Simulation summary

With r2SCAN meta-GGA, we obtain for the (10-11) surface of V7W6 [R-3m] (12.6 Å film) a density of electronic states g(E) within roughly 0.2 eV on either side of the Fermi level of 0.928 states/eV per atom.
With HSE06 hybrid DFT, we obtain for the (110) surface of PdAuSn [I4mm] (7.5 Å film) a density of electronic states g(E) within roughly 0.2 eV on either side of the Fermi level of 0.342 states/eV per atom.
With DFT-LDA, we obtain for the (1 0 0) facet of Y2Mo2Ge2C [C2/m, #12] (13.7 Å thick film) a density of electronic states g(E) within roughly 0.2 eV on either side of the Fermi level of 0.503 states/eV per atom.
With vdW-DF2, we obtain for the (0 0 1) facet of Pd4Te [P-42_1c, #114] (8.6 Å thick film) a density of electronic states g(E) within roughly 0.2 eV on either side of the Fermi level of 0.809 states/eV per atom.
Calculations on the (11-20) facet of Zr2TiVN4 [R3m, #160] (7.7 Å thick film) with HSE06 hybrid DFT yield a density of electronic states g(E) within roughly 0.2 eV on either side of the Fermi level of 0.329 states/eV per atom.
With r2SCAN meta-GGA, we obtain for the (0001) facet of Pd3AuSn2Sb6 [R-3, #148] (7.5 Å thick film) a density of electronic states g(E) within roughly 0.2 eV on either side of the Fermi level of 0.476 states/eV per atom.
Calculations on the (110) surface of Sc3NiZn2 [P4/mmm] (6.8 Å film) with BEEF-vdW yield a density of electronic states g(E) within roughly 0.2 eV on either side of the Fermi level of 1.120 states/eV per atom.
Calculations on a 2D slab of PdZrMoSe6 [Cm, #8] (2 monolayers) with HSEsol yield a density of electronic states g(E) within roughly 0.2 eV on either side of the Fermi level of 0.190 states/eV per atom.
With DFT-LDA, we obtain for Sn3Se4 [C2/m] a density of electronic states g(E) within roughly 0.2 eV on either side of the Fermi level of 0.407 states/eV per atom.
Calculations on YScSb [P4/nmm, #129] with HSE06 hybrid DFT yield a density of electronic states g(E) within roughly 0.2 eV on either side of the Fermi level of 0.652 states/eV per atom.
Calculations on the (010) surface of V4Ni2P3 [Amm2] (10.5 Å film) with DFT (PBEsol) yield a density of electronic states g(E) within roughly 0.2 eV on either side of the Fermi level of 0.902 states/eV per atom.
With optB88-vdW, we obtain for the (110) surface of Ag7Cu3 [P4/mmm] (8.1 Å film) a density of electronic states g(E) within roughly 0.2 eV on either side of the Fermi level of 0.305 states/eV per atom.
With HSE06 hybrid DFT, we obtain for the (11-20) facet of Zr4CN3 [P-3m1, #164] (4.8 Å thick film) a density of electronic states g(E) within roughly 0.2 eV on either side of the Fermi level of 0.508 states/eV per atom.
Calculations on the (1 0 0) facet of Co5Pd2 [C2/m, #12] (8.4 Å thick film) with DFT-LDA yield a density of electronic states g(E) within roughly 0.2 eV on either side of the Fermi level of 1.265 states/eV per atom, a spin polarisation in the vicinity of the Fermi level of -73.77 % and a maximum local spin moment of 1.861 μ_B.
With BLYP, we obtain for a (010) slab of Ti5TaCo6 (roughly 12 Å in thickness, a {110} face of the cubic parent, outermost cobalt substituted with iridium) a density of electronic states g(E) within roughly 0.2 eV on either side of the Fermi level of 1.010 states/eV per atom, a spin polarisation in the vicinity of the Fermi level of 17.72 % and a maximum local spin moment of 0.617 μ_B.
Calculations on the (0 0 1) facet of Y2Nb2C3 [C2/m, #12] (10.9 Å thick film) with v2-sregTM yield a density of electronic states g(E) within roughly 0.2 eV on either side of the Fermi level of 0.482 states/eV per atom.
Calculations on the (1 0 0) facet of HfRuSi [Pnma, #62] (6.4 Å thick film) with HSE06 hybrid DFT yield a density of electronic states g(E) within roughly 0.2 eV on either side of the Fermi level of 0.410 states/eV per atom.
With MS0, we obtain for the (1 1 0) facet of HfZrAg [P4/mmm, #123] (4.5 Å thick film) a density of electronic states g(E) within roughly 0.2 eV on either side of the Fermi level of 1.272 states/eV per atom.
With DFT (PBEsol), we obtain for the (1 1 0) facet of Fe4Co3PtNi2 [P4mm, #99] (6.0 Å thick film) a density of electronic states g(E) within roughly 0.2 eV on either side of the Fermi level of 0.870 states/eV per atom and a maximum local spin moment of 2.930 μ_B.
With r2SCAN meta-GGA, we obtain for the (110) surface of Hf2RuRh [Fm-3m] (9.1 Å film) a density of electronic states g(E) within roughly 0.2 eV on either side of the Fermi level of 0.504 states/eV per atom.
Calculations on the (1 0 0) facet of Pt4Cu3 [I4/mmm, #139] (4.1 Å thick film) with DFT (PBEsol) yield a density of electronic states g(E) within roughly 0.2 eV on either side of the Fermi level of 1.242 states/eV per atom.
With DFT (PBEsol), we obtain for Sr6Pt2Au [P-31m, #162] a density of electronic states g(E) within roughly 0.2 eV on either side of the Fermi level of 0.488 states/eV per atom, a G_VRH of 11.88 GPa, a Hill-averaged Young's modulus of 31.30 GPa, a c11 of 43.41 GPa, a c12 of 22.35 GPa and a c13 of 20.97 GPa.
Calculations on the (1 0 1) facet of Sc5Pd4Au [P4/mmm, #123] (12.8 Å thick film) with HSE12 yield a density of electronic states g(E) within roughly 0.2 eV on either side of the Fermi level of 0.453 states/eV per atom.
Calculations on Rh4Cu [I4/m] with r2SCAN meta-GGA yield a density of electronic states g(E) within roughly 0.2 eV on either side of the Fermi level of 1.117 states/eV per atom.